First-principles data

Q: What does harmonic transition-state theory on optB88-vdW//rev-vdW-DF2 give for the reaction Ir(C2H4)2(acac)* → Ir(CH3C(O)CC(CH3)O)(C2H4)2* + H* on Ir(211) precovered with 2.2 Si per nm² (1.82 nm² cell, acac: acetylacetonate) (remark: the same calculation in rev-vdW-DF2 missed its lab check on clean surfaces' barriers; an adsorbed state may be short-lived; may be too fast, as any rise to the separated fragments isn't counted)?
A: The 200 °C forward rate constant, log10(k/s⁻¹) is 6.0, the 300 °C forward rate constant, log10(k/s⁻¹) is 7.2 and the 400 °C forward rate constant, log10(k/s⁻¹) is 8.1.

Task: estimate the harmonic transition-state theory on RPBE//rev-vdW-DF2 result for the reaction Ni(iPr-amd)2* → Ni(iPr-amd)* + iPr-amd* on Ni/Si-terminated NiSi(111) precovered with 1.3 N(CH3)2 per nm² (1.54 nm² cell, iPr-amd: N,N'-diisopropylacetamidinate) (remark: the layer rearranges into a higher form than its reference, and a lower one may exist; the surface itself rearranges; DFT didn't follow the whole path; may be too fast, as any rise to the separated fragments isn't counted; the reactant is unbound in this method, so this means little).
Answer: 200 °C forward rate constant, log10(k/s⁻¹) 5.8, 300 °C forward rate constant, log10(k/s⁻¹) 6.9 and 400 °C forward rate constant, log10(k/s⁻¹) 7.7

Q: What does harmonic transition-state theory on r2SCAN+rVV10//rev-vdW-DF2 give for the reaction Zr(C2H5)F3* → ZrF3* + C2H5* on Al-terminated D023-ZrAl3(110) (remark: the same calculation in rev-vdW-DF2 missed its lab check on barriers)?
A: The 200 °C forward rate constant, log10(k/s⁻¹) is 3.4, the 300 °C forward rate constant, log10(k/s⁻¹) is 5.2, the 400 °C forward rate constant, log10(k/s⁻¹) is 6.6 and the log10(k$_{rev}$/s⁻¹) at 300 °C, per site at unit coverages is 9.6.

Q: What does harmonic transition-state theory on optB88-vdW//rev-vdW-DF2 give for the reaction MoOCl3* → MoOCl2* + Cl* on Mo(110) precovered with 10.7 Si per nm² (1.12 nm² cell) (remark: the same calculation in rev-vdW-DF2 missed its lab check on clean surfaces' barriers; the surface itself rearranges; may be too fast, as any rise to the separated fragments isn't counted)?
A: The 200 °C forward rate constant, log10(k/s⁻¹) is 10.2, the 300 °C forward rate constant, log10(k/s⁻¹) is 10.7 and the 400 °C forward rate constant, log10(k/s⁻¹) is 11.1.

Q: What does harmonic transition-state theory on r2SCAN+rVV10//rev-vdW-DF2 give for the dissociation of adsorbed OH into adsorbed H and O on Al-terminated NiAl(100) (remark: the same calculation in rev-vdW-DF2 missed its lab check on barriers)?
A: The 200 °C forward rate constant, log10(k/s⁻¹) is 5.5, the 300 °C forward rate constant, log10(k/s⁻¹) is 6.8, the 400 °C forward rate constant, log10(k/s⁻¹) is 7.8 and the log10(k$_{rev}$/s⁻¹) at 300 °C, per site at unit coverages is 2.4.

Q: What does harmonic transition-state theory on RPBE//rev-vdW-DF2 give for the reaction TiCpCl3* → TiCpCl2* + Cl* on Al-terminated γ-TiAl(110) precovered with 6.6 H per nm² (1.37 nm² cell) (remark: the layer rearranges into a lower form than its reference; counts from the reactant's rearranged layer; the top may be too high, as its layer is in a higher form than the reactant's; may be too fast, as any rise to the separated fragments isn't counted)?
A: The 200 °C forward rate constant, log10(k/s⁻¹) is 11.1, the 300 °C forward rate constant, log10(k/s⁻¹) is 11.3 and the 400 °C forward rate constant, log10(k/s⁻¹) is 11.5.

Task: estimate the harmonic transition-state theory on RPBE//rev-vdW-DF2 result for RuH(PF$_3$)$_2$* → RuH(PF$_3$)* + PF$_3$* on Al/Ru-terminated RuAl(110).
Answer: 200 °C forward rate constant, log10(k/s⁻¹) 9.8, 300 °C forward rate constant, log10(k/s⁻¹) 10.3 and 400 °C forward rate constant, log10(k/s⁻¹) 10.6

Task: estimate the harmonic transition-state theory on rev-vdW-DF2 result for the reaction Rh(CH2CHCHCH2)(Cp)* → Rh(CH2CHCHCH2)* + (Cp)* on Rh(111) (remark: this method missed its lab check on barriers; an adsorbate's ring lies on the surface, and has nearly left its metal; the saddle has no imaginary mode on a rigid slab).
Answer: 200 °C forward rate constant, log10(k/s⁻¹) 12.3, 300 °C forward rate constant, log10(k/s⁻¹) 12.3 and 400 °C forward rate constant, log10(k/s⁻¹) 12.3